DFT results

[HSE06] an O vacancy with added 2 F near the interface of amorphous SiO2 on amorphous InGaZnO4, 0.3 Å into the amorphous SiO2 from interface 1 (remark: one site in one model; a nearby site is lower; a lower state of another sort isn't counted; not checked against measurements): passivation reaction energy at the midgap Fermi level of amorphous InGaZnO₄, chemical potential set by F₂ molecules (negative if exothermic) = -5.29 eV, passivation reaction energy (negative if exothermic) from 2 HF, releasing H₂, Fermi level at mid-gap of amorphous InGaZnO₄ = 0.52 eV
[HISS] an O vacancy with added F near the interface of amorphous Al2O3 on amorphous InGaZnO4, 2.5 Å into the amorphous InGaZnO4 from interface 2 (remark: one site in one model; a nearby site is lower; a lower state of another sort isn't counted; a lower structure may be missing; not checked against measurements): passivation reaction energy at the midgap Fermi level of amorphous InGaZnO₄, chemical potential set by F₂ molecules (negative if exothermic) = -3.26 eV, reaction energy of passivation by HF with release of 1/2 H₂, Fermi level at midgap of amorphous InGaZnO₄ (negative = exothermic) = -0.22 eV